We ran HSE06 with spin–orbit coupling on holes in Ba2AgSi3 (space group Fddd) and found that its highest power factor normalised by the relaxation time at 300 K is 12 ×10¹⁰ W/(m K² s), its highest power factor normalised by the relaxation time at 600 K is 18 ×10¹⁰ W/(m K² s) and its highest power factor normalised by the relaxation time at 900 K is 15 ×10¹⁰ W/(m K² s).
When holes in orthorhombic Pb2Sb2O7 (space group Ima2) is calculated with r2SCAN with spin–orbit coupling, the highest power factor normalised by the relaxation time at 300 K is 12 ×10¹⁰ W/(m K² s), the highest power factor normalised by the relaxation time at 600 K is 16 ×10¹⁰ W/(m K² s) and the highest power factor normalised by the relaxation time at 900 K is 16 ×10¹⁰ W/(m K² s).
When holes in Cd5ZnO6 (space group C2/m) is calculated with r2SCAN with spin–orbit coupling (remark: The undoped crystal's own electrons and holes change the coefficient by 10 μV/K or more up to 10¹⁹ per cm³ at 300 K, up to 10²⁰ at 600 K and up to 10²⁰ at 900 K, and the second set's often at heavier doping and lower temperature too. Those values, of which some even have their sign reversed, hang on the gap, and on giving electrons and holes the same relaxation time. r2SCAN usually makes a gap too narrow. HSE06 gives these bands a gap of 1.02 eV), the highest power factor normalised by the relaxation time at 300 K is 67 ×10¹⁰ W/(m K² s), the highest power factor normalised by the relaxation time at 600 K is 110 ×10¹⁰ W/(m K² s) and the highest power factor normalised by the relaxation time at 900 K is 130 ×10¹⁰ W/(m K² s).
We ran HSE06 with spin–orbit coupling on n-type carriers in Y2ScIn3Te6 (space group C2/m) and found that its highest power factor normalised by the relaxation time at 300 K is 21 ×10¹⁰ W/(m K² s), its highest power factor normalised by the relaxation time at 600 K is 37 ×10¹⁰ W/(m K² s) and its highest power factor normalised by the relaxation time at 900 K is 48 ×10¹⁰ W/(m K² s).
When n-type carriers in CsB3O5 (space group P2_12_12_1) is calculated with HSE06 with spin–orbit coupling, the highest power factor normalised by the relaxation time at 300 K is 3.0 ×10¹⁰ W/(m K² s), the highest power factor normalised by the relaxation time at 600 K is 8.4 ×10¹⁰ W/(m K² s) and the highest power factor normalised by the relaxation time at 900 K is 15 ×10¹⁰ W/(m K² s).
When holes in InGeO3 (space group P-31m) is calculated with HSE06 with spin–orbit coupling, the highest power factor normalised by the relaxation time at 300 K is 13 ×10¹⁰ W/(m K² s), the highest power factor normalised by the relaxation time at 600 K is 39 ×10¹⁰ W/(m K² s) and the highest power factor normalised by the relaxation time at 900 K is 60 ×10¹⁰ W/(m K² s).
We ran HSE06 with spin–orbit coupling on n-type carriers in CaHfSiO5 (space group C2/c) and found that its highest power factor normalised by the relaxation time at 300 K is 5.5 ×10¹⁰ W/(m K² s), its highest power factor normalised by the relaxation time at 600 K is 18 ×10¹⁰ W/(m K² s) and its highest power factor normalised by the relaxation time at 900 K is 30 ×10¹⁰ W/(m K² s).
We ran r2SCAN with spin–orbit coupling on electrons in BaSrTiSe4 (space group P21/m) and found that its highest power factor normalised by the relaxation time at 300 K is 7.6 ×10¹⁰ W/(m K² s), its highest power factor normalised by the relaxation time at 600 K is 12 ×10¹⁰ W/(m K² s) and its highest power factor normalised by the relaxation time at 900 K is 14 ×10¹⁰ W/(m K² s).
When holes in BaSnGeO5 (space group C2/c) is calculated with r2SCAN with spin–orbit coupling, the highest power factor normalised by the relaxation time at 300 K is 13 ×10¹⁰ W/(m K² s), the highest power factor normalised by the relaxation time at 600 K is 19 ×10¹⁰ W/(m K² s) and the highest power factor normalised by the relaxation time at 900 K is 20 ×10¹⁰ W/(m K² s).
When holes in HfOS (space group P2_13) is calculated with HSE06 with spin–orbit coupling, the highest power factor normalised by the relaxation time at 300 K is 6.6 ×10¹⁰ W/(m K² s), the highest power factor normalised by the relaxation time at 600 K is 20 ×10¹⁰ W/(m K² s) and the highest power factor normalised by the relaxation time at 900 K is 36 ×10¹⁰ W/(m K² s).
When n-type carriers in 2H-MoTe2 is calculated with HSE06 with spin–orbit coupling, the highest power factor normalised by the relaxation time at 300 K is 23 ×10¹⁰ W/(m K² s), the highest power factor normalised by the relaxation time at 600 K is 59 ×10¹⁰ W/(m K² s) and the highest power factor normalised by the relaxation time at 900 K is 83 ×10¹⁰ W/(m K² s).
We ran r2SCAN with spin–orbit coupling on n-type carriers in K3CaHP2O8 (space group C2/m) and found that its highest power factor normalised by the relaxation time at 300 K is 3.0 ×10¹⁰ W/(m K² s), its highest power factor normalised by the relaxation time at 600 K is 8.3 ×10¹⁰ W/(m K² s) and its highest power factor normalised by the relaxation time at 900 K is 15 ×10¹⁰ W/(m K² s).
We ran r2SCAN with spin–orbit coupling on n-type carriers in Ba4Nb2O9 (space group P6_3/m) and found that its highest power factor normalised by the relaxation time at 300 K is 13 ×10¹⁰ W/(m K² s), its highest power factor normalised by the relaxation time at 600 K is 20 ×10¹⁰ W/(m K² s) and its highest power factor normalised by the relaxation time at 900 K is 23 ×10¹⁰ W/(m K² s).
We ran HSE06 with spin–orbit coupling on holes in BaCa2Sb2 (space group P-3m1) and found that its largest ratio of power factor to scattering time at 300 K with a thermopower of at least 100 μV/K in magnitude is 4.5 ×10¹⁰ W/(m K² s).
We ran r2SCAN with spin–orbit coupling on holes in Ag5InF8 (space group C2/m) (remark: The undoped crystal's own electrons and holes change the coefficient by 10 μV/K or more up to 10¹⁸ per cm³ at 600 K and up to 10²⁰ at 900 K, and the second set's often at heavier doping and lower temperature too. Those values, of which some even have their sign reversed, hang on the gap, and on giving electrons and holes the same relaxation time. r2SCAN usually makes a gap too narrow. HSE06 gives these bands a gap of 2.23 eV; The holes are so heavy that they may hop rather than move in bands, which the calculation assumes) and found that its highest power factor normalised by the relaxation time at 300 K is 6.1 ×10¹⁰ W/(m K² s), its highest power factor normalised by the relaxation time at 600 K is 6.7 ×10¹⁰ W/(m K² s) and its highest power factor normalised by the relaxation time at 900 K is 6.8 ×10¹⁰ W/(m K² s).
We ran r2SCAN with spin–orbit coupling on holes in ordered GeTe0.25Se0.75 (space group R3m) (remark: The undoped crystal's own electrons and holes change the coefficient by 10 μV/K or more up to 10¹⁸ per cm³ at 300 K, up to 10¹⁹ at 600 K and up to 10²⁰ at 900 K, and the second set's often at heavier doping and lower temperature too. Those values hang on the gap, and on giving electrons and holes the same relaxation time. r2SCAN usually makes a gap too narrow. HSE06 gives these bands a gap of 0.21 eV) and found that its largest ratio of power factor to scattering time at 300 K with a thermopower of at least 100 μV/K in magnitude is 9.9 ×10¹⁰ W/(m K² s).